Simulation summary

According to PBEsol, the (010) surface of YIn2Cu3O6 in C2/m (15.2 Å film) has a conduction band minimum below the vacuum level of 3.8 eV. At the PBE level, a (010) slab of In2GaAlN4 in Cm, no. 8 (6.7 Å thick film) shows a conduction band minimum below the vacuum level of 4.5 eV. According to LDA, an isolated sheet of Hf2ZrS2Se4 in Cm, no. 8 (2 layers thick) has a conduction band minimum below the vacuum level of 5.5 eV. According to rVV10, an isolated sheet of PdPtTe4O10 in P-1, no. 2 (2 layers thick) has a conduction band minimum below the vacuum level of 4.1 eV. At the PBEsol level, a (100) slab of Ca4AsSbO in I4mm, no. 107 (4.6 Å thick film) shows a conduction band minimum below the vacuum level of 1.7 eV. At the LDA level, a (010) slab of Ga2Al3P2As3 in Cm, no. 8 (4.0 Å thick film) shows a conduction band minimum below the vacuum level of 3.8 eV. According to PBE, a (10-10) slab of ScInGa2O6 in P-3m1, no. 164 (11.5 Å thick film) has a conduction band minimum below the vacuum level of 4.6 eV. At the revPBE level, the (010) surface of BaAl2Si2 in Pnma (4.3 Å film) shows a conduction band minimum below the vacuum level of 2.7 eV. According to PBE+D3(BJ), an isolated sheet of HfSSe in P3m1, no. 156 (3 layers thick) has a conduction band minimum below the vacuum level of 5.1 eV. According to revPBE, a (001) slab of CdSb in Pbca, no. 61 (4.3 Å thick film) has a conduction band minimum below the vacuum level of 3.3 eV. At the PBEsol level, a (100) slab of stishovite (SiO2) (4.2 Å thick film) shows a conduction band minimum below the vacuum level of 4.4 eV. When SiO2 (amorphous) is measured, the electron affinity is 0.9 eV (298 K). According to PBEsol, a (100) slab of zircon-type ThGeO4 (10.9 Å thick film) has a conduction band minimum below the vacuum level of 3.4 eV. At the HSE06@PBE level, a (11-20) slab of In2GaAlO6 in R-3, no. 148 (5.3 Å thick film) shows a conduction band minimum below the vacuum level of 4.5 eV. According to r2SCAN+D4, an isolated sheet of InS in C2/m, no. 12 (5 layers thick) has a conduction band minimum below the vacuum level of 3.9 eV. At the PBE level, an isolated sheet of PbSe in Cmcm, no. 63 (2 layers thick) shows a conduction band minimum below the vacuum level of 3.2 eV. As measured, PbSe (Fm-3m) has an electron affinity of 4.2 eV. According to PBE0, a (100) slab of löllingite (FeAs2) (7.9 Å thick film) has a conduction band minimum below the vacuum level of 4.6 eV. At the PBEsol level, a (11-20) slab of AgScS2 in R3m, no. 160 (7.5 Å thick film) shows a conduction band minimum below the vacuum level of 4.1 eV. According to PBE0@PBE, the (110) surface of β-Ga2O3 in C2/m (12.0 Å film) (remark: doubtful: the cells may differ in a second way, such as a distortion that only some of them made, so their differences needn't come from the stated change) has a conduction band minimum below the vacuum level of 4.4 eV. Measurements on Ga2O3 (C2/m) find an electron affinity of 4 eV (approximate). According to r2SCAN, a (10-10) slab of KAlMo2O8 in P-3m1, no. 164 (4.9 Å thick film) has a conduction band minimum below the vacuum level of 5.9 eV. At the PBEsol level, a (110) slab of GeSe2 in I-42d, no. 122 (10.7 Å thick film) shows a conduction band minimum below the vacuum level of 4.7 eV. At the PBEsol level, a (001) slab of tetragonal scheelite BiVO4 in I4_1/a, no. 88 (5.8 Å thick film) shows a conduction band minimum below the vacuum level of 4.7 eV. At the PBE+D3 level, an isolated sheet of Sb2S3 in R-3m, no. 166 (2 layers thick) shows a conduction band minimum below the vacuum level of 5.2 eV. At the PBE+D4 level, a (110) slab of zinc-blende CdSe in F-43m, no. 216 (10.9 Å thick film) shows a conduction band minimum below the vacuum level of 4.4 eV. Experiment gives CdSe (wurtzite, P63mc) an electron affinity of 4.95 eV (300 K). At the rev-vdW-DF2 level, an isolated sheet of MoSeTe in P3m1, no. 156 (thickness 1 layer) (remark: doubtful) shows a conduction band minimum below the vacuum level of 4.4 eV.